DFT results

## baddeleyite (zirconia), niobium dopant on a zirconium site next to a strontium dopant on a zirconium site, charge 0, spin 1/2, about C1 symmetry, nucleus: Zr with 7 O at 2.03 to 2.48 Å, 2.04 Å from the atom with the most spin
PBEsol on HSE06 geometries results
remark: this charge is never the stable one; the isotropic part is numerically unsure by about 3 MHz; the isotropic part lacks core polarization
a_iso(⁹¹Zr): 9.84 MHz